crystal	symmetry	system	functional	remark	result
orthorhombic SnPb4Te5	Immm, #71	neutral Pb vacancy (site 1 of 2), relative to the pure elements, supercell of 30 atoms	DFT (PBEsol)	-	defect formation energy 1.65 eV
hexagonal Al2Pt3La	P6/mmm, #191	neutral Al vacancy, 36-atom host supercell	r²SCAN+SOC	-	density of states within about 0.4 eV of the Fermi level 0.369 states/eV per atom
monoclinic LuYSb2O8	C2, #5	-	SevenNet-0 (machine-learned potential)	-	bulk modulus 144 GPa
tetragonal Pd2Ge	I4/mmm, #139	-	DFT (LDA)	doubtful: it includes the strain energy of another functional's geometry	energy of formation -0.45 eV/atom
Cd2Zn2S3Se	Amm2	neutral Se-on-S antisite (site 1 of 2), 32-atom cell	hybrid DFT (HSE06)	-	calculated widest gap near the Fermi level 2.101 eV; calculated gap between filled and empty levels 2.101 eV
orthorhombic Ti5GeSi2	Ama2, #40	neutral Si interstitial, 32-atom host supercell	hybrid DFT (HSE06)	-	density of states within about 0.4 eV of the Fermi level 0.434 states/eV per atom
cubic PdGeTe	P2_13, #198	neutral Ge antisite on the Pd site, relative to the pure elements, supercell of 24 atoms	DFT (r2SCAN)	-	defect formation energy 1.43 eV
Pt2GeBi	Pbcm	(010) surface, 10.9 Å film	hybrid DFT (HSE06)	-	work function 4.35 eV
PtAuAgZn	P4mm	(110) surface, 4.1 Å film	optB88-vdW	doubtful	density of states within about 0.2 eV of the Fermi level 0.495 states/eV per atom
tetragonal Cu5Pd2Rh	I4/mmm, #139	neutral Rh antisite on the Pd site, relative to the pure elements, supercell of 32 atoms	DFT (PBEsol)	-	defect formation energy 0.61 eV
orthorhombic AlGaNiO4	Imma, #74	neutral Ga antisite on the Ni site, 28-atom host supercell	DFT (r2SCAN)	not the ground state; doubtful: the moment doesn't fit the electron count, so bands are partly filled on this k-mesh	net spin moment of the cell 5.294 μB; largest spin moment on one atom 1.564 μB
orthorhombic SrHN	Cmcm, #63	(001) face, 16.3 Å slab	SevenNet-0 (machine-learned potential)	-	surface energy 0.22 J/m2